First-principles data

Calculations on a 6-atom W cluster on Cu(111) with r2SCAN+rVV10 (remark: this method missed its lab check; reactions weren't searched for, so a lower one may exist) yield an energy of a surface-bond-breaking form relative to the ground-state intact form of -0.24 eV.
With HSE, we obtain for wurtzite AlN with C on 2.08% of the anion sites and O on 2.08% of the anion sites (stress-free, Al48CN46O cell) an open-circuit longitudinal sound velocity along the c axis of 10.78 km s⁻¹.
With ωB97M-V/SMD//B3LYP-D4, we obtain for the third transition state in the aqueous cleavage of the Ge-Ge bond of Ge(OH)3-GeH3 (a cluster model of germanium) by OH⁻ (3 further explicit waters, etchant at 1 mol/L, associative path; at this point: H transfer) an intrinsic atomic orbital (IAO) charge on the Ge center of 1.73 e and an IAO-derived partial atomic charge on the Ge being displaced of -0.08 e.
Calculations on an oxygen vacancy (V_O) in the vicinity of the β-Ga₂O₃(2̄01)/amorphous Al₂O₃ interface (3.4 Å into the amorphous Al2O3 from interface 2, at a site bonded to 3 Al, Fermi level at the VBM of β-Ga2O3, against O2 molecules) with HISS (remark: one site in one model; not checked against measurements) yield a formation energy, charge state +1 of 2.53 eV and a formation energy, charge state 0 of 7.20 eV.
With rev-vdW-DF2, we obtain for P substituting for Sc at the coincidence interface of Al3Sc(111) with two sheets of graphene (one solute in every 0.87 nm², 3:16 surface cells coincident, 30° twist, graphene lattice strained by 1.8% and 1.8%) (remark: the same calculation in r2SCAN missed its lab check; an idealized interface, with no sites tried inside the graphene) a Rice-Wang embrittlement energy per solute atom, signed negative for embrittlers and positive for cohesion enhancers, solute ending up on the Al₃Sc fracture surface of -0.18 eV.
With RPBE//rev-vdW-DF2, we obtain for the reaction Ru(acac)2(CO)2* → Ru(acac)2(CO)* + CO* on Al-terminated RuAl(100) (acac: acetylacetonate) (remark: the barrier may be far too high, as the path may not begin at the reactant's lowest pose) an activation energy (E_a) relative to the adsorbed reactant state of 1.83 eV and a saddle-point energy with respect to the gaseous reactant of 0.29 eV.
Calculations on wurtzite AlN with Mg on 25% of the cation sites and V on 12.5% of the cation sites (stress-free, one quasi-random Al30Mg12V6N48 cell) with r²SCAN (remark: the gap is narrow, which makes responses unsure) yield an open-circuit longitudinal sound velocity along the c axis of 9.18 km s⁻¹.
With PBEsol + Landauer transport, we obtain for the Σ9 (114)[1-10] symmetric tilt grain boundary in CsCl-type IrAl (remark: the same calculation in r2SCAN missed its lab check on pure metals' clean boundaries) a specific resistance of 7.15 fΩ m², a mean probability of electron backscattering at the interface of 70.4 % and a G/A (Landauer) of 0.09849 ×10¹⁵ S/m².
Calculations on the reaction O-H* + Hf(NMe2)4 → O-Hf(NMe2)3* + HNMe2 (Hf(NMe2)4 = tetrakis(dimethylamido)hafnium) at a full inhibitor layer of 1,3-diisopropylimidazol-2-ylidene (bound by IiPr + H* → C9H17N2*; 0.7 per nm²) on a-SiO₂ slab with 4.1 surface OH per nm² (in-plane cell area 1.45 nm²) with ωB97M-V//r2SCAN+rVV10 (remark: not checked against measurements; one patch of a glass that a learned potential made; the slab has a lower form) yield a reaction energy before product desorption, relative to the separated reactants of -2.37 eV and a net reaction energy with reactants and products at infinite separation of -1.62 eV.
With transition-state theory on ωB97M-V//PBE0-D3(BJ), we obtain for the gas-phase reaction GeMe3(OMe) → GeHMe3 + HCHO (remark: not checked against measurements) a log10(k∞/s⁻¹) at 200 °C of -16.9, a log10(k∞/s⁻¹) at 300 °C of -11.6 and a log10(k∞/s⁻¹) at 400 °C of -8.0.
Calculations on Mo incorporated on the Ta sublattice (Mo_Ta) in B1 tantalum carbide with RPBE (remark: not checked against measurements) yield an Ω_rel of -1.4 Å^3, a rate of change of formation energy with (001) in-plane biaxial tensile strain of 45 meV/% and a strain derivative of the defect formation energy under uniaxial tension along [100] of 19 meV/%.
Calculations on Cd on Ge's site in zinc-blende GeSi (space group F-43m) (in the growth that favours it most, with chemical potentials relative to the elements of 0 eV for Cd and 0 eV for Ge) with r2SCAN with HSE06 band edges (remark: not checked against measurements) yield a formation energy at the VBM for charge state 0 of 2.41 eV, a formation energy at the VBM for charge state -1 of 2.82 eV, a formation energy at the VBM for charge state -2 of 3.62 eV and an energy of defect formation with the Fermi level at the gap centre of 2.27 eV.
With GGA-PBEsol, we obtain for the rhodium (111) surface with a quarter of its top-layer atoms replaced by antimony (remark: the added element's arrangement is assumed) a work function Φ of 4.82 eV.
Calculations on a C atom (bonded to 3 H and N; one of 2 alike) of intact adsorbed HNMe2 on clean NiAl(110) surface (1.08 nm⁻² coverage) with r2SCAN+rVV10 yield a length of the C–H bond of 1.09 Å, a length of the C–N bond of 1.48 Å and a vertical position with respect to the top non-H surface atom prior to adsorption of 3.0 Å.
Calculations on aqueous Ge-O scission with the HF/H₃O⁺ pair as the etchant (GeCl(OH)₂-OGeH₃ cluster for GeO₂) (1 M pre-complexed etchant, +3 explicit H2O, associative route) with ωB97M-V/SMD//B3LYP-D4 (remark: this method missed its lab check; in ωB97M-V/SMD it lies below a neighboring minimum, so is no barrier from that side) yield a ΔG of TS2 vs. separated reactants (H transfer, 25 °C) of 14.4 kJ/mol.
With scalar-relativistic r2SCAN, we obtain for an isolated Ne⁰–Pt⁰ atom pair (spin treatment: unrestricted, state: lowest found) a net number of unpaired electrons at 2.4 Å of 2, a net number of unpaired electrons at 2.6 Å of 2 and a net number of unpaired electrons at 2.8 Å of 2.
With ωB97X-D3(BJ), we obtain for gaseous BF2Br⁺ (doublet, cation of: bromodifluoroborane) a B(center)–F(ligand) distance of 1.278 Å, a d(B–Br) of 2.061 Å, an angle Br-B-F of 113 degrees and an angle F-B-F of 134 degrees.
Calculations on the Si(NH₂)⁻ + Cl dissociation channel of electron attachment to an isolated SiCl(NH₂) molecule with r2SCAN-D4//ωB97X-D3(BJ) (remark: not checked against measurements; a ground state's spin is unsure) yield a thermodynamic threshold energy at 0 K of 4.30 eV.
With RPBE on r2SCAN geometries, we obtain for an extra Ru atom in amorphous Ni50Ta50 (relaxed from the largest voids, mean over sites) (remark: not checked against measurements; a learned potential made the glass) an E_sol (ref. bulk Ru) of 0.24 eV and a solution energy at the easiest hop's saddle against bulk Ru of 1.44 eV.
With r2SCAN+rVV10, we obtain for TiO₂:Sc,Mo (rutile, 2 Sc_Ti + 1 Mo_Ti in 8 f.u.) (lowest-energy configuration found, zero stress, space group Imm2, ideal rutile axes a ≤ b) (remark: not checked against measurements; undoped rutile TiO2 comes out much too soft; includes local shifts around the defects) an average Ti polar off-centering along a of 0.042 Å, a b component of the average Ti polar displacement of 0.042 Å and a mean Ti polar displacement ⟨u_c⟩ of 0.000 Å.
With ωB97M-V//ωB97X-D3(BJ), we obtain for gaseous HfH3Cl (name: chlorotrihydridohafnium) a Hf 5d component of the MO hosting the attached electron after geometry relaxation of the anion of 83 %, a Hf 6s component of the MO hosting the attached electron after geometry relaxation of the anion of 7 %, a portion of the geometry-optimised anion's extra-electron orbital falling outside the shells occupied in the free atoms of 7 % and an RMS orbital radius of the additional electron in the relaxed negative ion of 1.7 Å.
With rev-vdW-DF2, we obtain for TaH₃* on Si-terminated TaSi₂(101̄2) (remark: this method missed its lab check; the surface itself rearranges) a formation energy relative to Ta(s) and H₂(g) of -0.53 eV.
Calculations on the aqueous oxidation of the Si-Si bond of SiH(SiH3)2-SiH3 (a cluster model of silicon) by H2SO5 (3 further explicit waters, etchant at 1 mol/L, its parts already together, one-step oxidation) with LC-ωPBE-D3(BJ)/SMD//B3LYP-D4 (remark: this method missed its lab check) yield a reactant-complex free energy at 25 °C, referenced to the free reactants of 34.5 kJ/mol, a Gibbs energy of the transition state relative to the separated reactants (2 Si-O bonds form, Si-Si breaks, O-O breaks and 2 H transfers, 25 °C) of 155.6 kJ/mol and a ΔG(separated reactants → product complex) at 25 °C of -456.8 kJ/mol.
With HSE, we obtain for a Zn vacancy defect (Vac_Zn) in InGaZnO₄ (IGZO) (space group #10) (ordered cations, spin moment of 0 μB in the 0 charge state and 1 μB in the -1 charge state, with the 0 state in a metastable geometry) (remark: one charge is never the lowest (negative U); may be a broken-symmetry spin state; the carrier changes its orbital on the way; such barriers missed their lab check, and real ones can be far lower) a classical e⁻ capture barrier (CCD curve crossing, q_initial = 0) of 1.19 eV.
Calculations on the aqueous equilibrium [GaF2(H2O)4]⁺ ⇌ [GaF2(OH)(H2O)3] + H⁺ with PBE0-D3(BJ)/SMD//B3LYP-D4 with no outer waters and a literature proton hydration energy (remark: the same calculation in ωB97M-V/SMD missed its lab check; the method's mean absolute error on like measurements is 4.1 log units) yield an acid dissociation exponent at 25 °C of 5.7.
With ωB97M-V//ωB97X-D3(BJ), we obtain for gaseous CH3CHFCH3 (name: 2-fluoropropane) (remark: unsure, as CCSD(T) disagrees) a VIE of 11.81 eV.
Calculations on ScSi (space group Cmcm) (0.2 at.% excess Sc) with r2SCAN + transition-state theory with r2SCAN vibrations (remark: this method missed its lab check on diffusion in compounds; a lower path may exist) yield an E_a of the formula-unit net-transport diffusivity (not tracer) at 300 °C, ∥ b of 4.50 eV, a log10 of the mass-transport (not tracer) diffusion coefficient of whole formula units in cm²/s at 100 °C along the b axis of -61.4, a log10 of the mass-transport (not tracer) diffusion coefficient of whole formula units in cm²/s at 300 °C along the b axis of -40.1, a log10 of the mass-transport (not tracer) diffusion coefficient of whole formula units in cm²/s at 400 °C along the b axis of -34.3, an Arrhenius prefactor for net mass transport of formula units along [010], non-tracer diffusivity of 0.3 cm²/s and a b-axis activation volume for net diffusive transport of whole formula units (not tracer diffusion) of 1.35 atomic volumes.
Calculations on Al(CH3)2Cl/GaN(101̄0) (clean surface) (coverage 1.01 per nm², reacted: split into AlCH3Cl (on Ga and N) and CH3 (on Ga), 1 Al-C bond opened) with RPBE-D3//r2SCAN+rVV10 (remark: not checked against measurements; counts from the monomer, though the vapour can be largely dimers; other products may be lower) yield a reactive adsorption energy from the gas (negative if exothermic) of -3.23 eV.
With CCSD(T)//ωB97X-D3(BJ), we obtain for gaseous GaBr (name: gallium monobromide) (remark: not checked against measurements) an IP_ad of 9.63 eV, a vertical electron affinity (VEA) of 0.19 eV, an adiabatic electron affinity EA_ad of 0.31 eV and a negative-ion vertical detachment energy of 0.43 eV.
Calculations on the reaction B-N + HF → B-F + H-N of one molecule with one B-N bond in threefold-coordinated (sp²) amorphous BN (single typical site: bond length 1.42 Å, B under attack with 3 N neighbors, departing N with 3 B neighbors and angles to the bond of 102° and 115°) with PBE0-D3(BJ) on r2SCAN+rVV10 geometries (remark: the glass is a bond-switching model; the molecule splits at another bond first; the attacked bond doesn't fully break) yield a calculated cell bandgap at the Γ point after the reaction of 4.06 eV.
With transition-state theory on r2SCAN+rVV10, we obtain for the reaction Al-O + H2O → Al-OH + H-O of one molecule with one Al-O bond in amorphous Al3O3N (at one 1.74 Å bond picked for a low transition state, with the attacked Al bonded to 3 O and 1 N, and the leaving O to 3 Al at angles of 117° and 126° to the bond) (remark: not checked against measurements; a learned potential made the glass; other bonds change too; includes the molecule's move from another atom, where it may react more easily; the attacked bond doesn't fully break; no tunnelling or back reaction) a decadic logarithm of the kinetic prefactor in s⁻¹ with the zero-point vibrational term at 25 °C of 14.4, a decadic logarithm of the kinetic prefactor in s⁻¹ with the zero-point vibrational term at 400 °C of 13.8 and a decadic logarithm of the kinetic prefactor in s⁻¹ with the zero-point vibrational term at 900 °C of 13.8.
Calculations on initially bare Ge(100), with buckled dimers (p(2×2)), after adsorbing 6.3 Br per nm² (1.28 nm² cell) with HSE06//r2SCAN+rVV10 (remark: r2SCAN+rVV10 missed its lab check on level shifts) yield a valence band maximum of the slab's upper half relative to vacuum of -6.28 eV and a lowest unoccupied state in the upper half of the slab, referenced to the vacuum level of -4.58 eV.